First-principles data

3R-CuScO<sub>2</sub>, Sc-site Al, 1 in 7
functional: hybrid DFT (HSE06)
substitution energy E<sub>sub</sub>: 1.97 eV

CaN6 (space group Fddd), As substituting for N (2-fold site), 1 in 36
functional: DFT-PBEsol
substitution energy E<sub>sub</sub>: 3.47 eV

zinc-blende AlN, Al-site Cr, 1 in 27
functional: N12
substitution energy E<sub>sub</sub>: 3.58 eV

AlB<sub>3</sub>N<sub>4</sub> (space group #215), B-site Ge, 1 in 12
functional: rVV10
remark: doubtful: it includes the strain energy of another functional's geometry
substitution energy E<sub>sub</sub>: 5.31 eV

ZrNi2Si2 (space group I4/mmm), Mn substituting for Ni, 1 in 10
functional: DFT-PBEsol
substitution energy E<sub>sub</sub>: 0.79 eV

Bi<sub>2</sub>SnIn<sub>2</sub> (space group #12), In-site Cd (2-fold site), 1 in 12
functional: hybrid DFT (HSE06)
substitution energy E<sub>sub</sub>: 0.10 eV

AlV<sub>4</sub>C<sub>2</sub> (space group #63), C-site Se, 1 in 12
functional: r2SCAN+SOC
remark: doubtful: it includes the strain energy of another functional's geometry
substitution energy E<sub>sub</sub>: 2.65 eV

Zr4CoP (space group P4/mcc), Rh substituting for Co, 1 in 4
functional: BLYP
remark: doubtful: it includes the strain energy of another functional's geometry
substitution energy E<sub>sub</sub>: -0.95 eV

WAlO4 (space group Cmmm), La substituting for W, 1 in 4
functional: DFT (r2SCAN)
substitution energy E<sub>sub</sub>: -2.32 eV

AlTl<sub>2</sub>F<sub>5</sub> (space group #63), Tl-site Zn, 1 in 8
functional: hybrid DFT (HSE06)
substitution energy E<sub>sub</sub>: 1.66 eV

Hg<sub>3</sub>Tl<sub>2</sub>Se<sub>4</sub> (space group #15), Tl-site In, 1 in 8
functional: hybrid DFT (HSE06)
remark: doubtful: it includes the strain energy of another functional's geometry
substitution energy E<sub>sub</sub>: 0.26 eV

Nb4ZnSi (space group P4/mcc), Ge substituting for Si, 1 in 4
functional: DFT-PBEsol
substitution energy E<sub>sub</sub>: 0.62 eV

YScAgCu (space group P4mm), Li substituting for Cu, 1 in 8
functional: r2SCAN+SOC
remark: doubtful: it includes the strain energy of another functional's geometry
substitution energy E<sub>sub</sub>: 0.77 eV

Ga<sub>4</sub>N<sub>3</sub>As (space group #6), As-site Sb, 1 in 4
functional: hybrid DFT (HSE06)
remark: doubtful: it includes the strain energy of another functional's geometry
substitution energy E<sub>sub</sub>: 2.18 eV

Ga<sub>2</sub>ZnSc<sub>3</sub> (space group #164), Ga-site Pb (site 2 of 3), 1 in 12
functional: PET-OMat-S (machine-learned potential)
substitution energy E<sub>sub</sub>: 0.81 eV

In<sub>4</sub>N<sub>2</sub>PAs (space group #111), P-site Si, 1 in 4
functional: SCAN+rVV10
remark: doubtful: it includes the strain energy of another functional's geometry
substitution energy E<sub>sub</sub>: 1.86 eV

RhMo<sub>2</sub>Ti<sub>2</sub> (space group #139), Mo-site Mn, 1 in 10
functional: DFT-PBEsol
substitution energy E<sub>sub</sub>: 0.32 eV

In4GaP2As3 (space group P1), N substituting for P (next to 1 Ga and 3 In), 1 in 6
functional: DFT-PBEsol
substitution energy E<sub>sub</sub>: 0.98 eV

Al<sub>3</sub>GaPAs<sub>3</sub> (space group #25), Ga-site Zn, 1 in 4
functional: DFT (LDA)
remark: doubtful: it includes the strain energy of another functional's geometry
substitution energy E<sub>sub</sub>: 0.90 eV

B20 RuGe (space group #198), Ru-site Ir, 1 in 16
functional: r2SCAN+D3(BJ)
substitution energy E<sub>sub</sub>: 0.31 eV

C11b PdTi<sub>2</sub>, Pd-site Ga, 1 in 9
functional: r2SCAN+SOC
substitution energy E<sub>sub</sub>: 0.48 eV

Rb2Cu2TiTe4 (space group C222), Se substituting for Te, 1 in 16
functional: DFT (r2SCAN)
substitution energy E<sub>sub</sub>: -0.55 eV

NiMg<sub>2</sub>Br<sub>6</sub> (space group #12), Br-site Te (next to 2 Mg and 1 Ni), 1 in 18
functional: DFT (LDA)
remark: doubtful: it includes the strain energy of another functional's geometry
substitution energy E<sub>sub</sub>: 2.61 eV

RuNi4Al5 (space group P4/mmm), Cd substituting for Al (site 3 of 3), 1 in 20
functional: PET-MAD-S 1.6 (machine-learned potential)
substitution energy E<sub>sub</sub>: 1.70 eV

Sr4SiGe3 (space group Pmm2), Pb substituting for Ge (site 3 of 3), 1 in 12
functional: DFT-PBEsol
substitution energy E<sub>sub</sub>: 0.44 eV

Ga<sub>2</sub>Cu<sub>4</sub>MnTi (space group #123), Ti-site W, 1 in 4
functional: PET-OMat-S (machine-learned potential)
substitution energy E<sub>sub</sub>: 2.37 eV

AlInCu<sub>2</sub>S<sub>2</sub>Se<sub>2</sub> (space group #1), In-site Pb, 1 in 4
functional: DFT (r2SCAN)
substitution energy E<sub>sub</sub>: 1.38 eV

ZnBeSi<sub>2</sub>As<sub>4</sub> (space group #82), Zn-site Ga, 1 in 4
functional: DFT (r2SCAN)
substitution energy E<sub>sub</sub>: 1.00 eV

NbTi<sub>3</sub>Ge<sub>5</sub>Si<sub>3</sub> (space group #3), Ge-site Cu (next to 4 Ge, 1 Nb, 5 Si and 4 Ti), 1 in 15
functional: optB88-vdW
remark: doubtful: it includes the strain energy of another functional's geometry
substitution energy E<sub>sub</sub>: 0.52 eV

V<sub>2</sub>ZrB<sub>2</sub> (space group #139), vanadium-site Mo, 1 in 10
functional: r2SCAN+SOC
substitution energy E<sub>sub</sub>: 0.17 eV

CrB-type ZrAl (space group Cmcm), Hf substituting for Zr, 1 in 12
functional: SG4
remark: doubtful: it includes the strain energy of another functional's geometry
substitution energy E<sub>sub</sub>: 0.14 eV

In2Al3As4Sb (space group I-4m2), Te substituting for As (site 2 of 2), 1 in 12
functional: PET-OMAD-S (machine-learned potential)
substitution energy E<sub>sub</sub>: 0.15 eV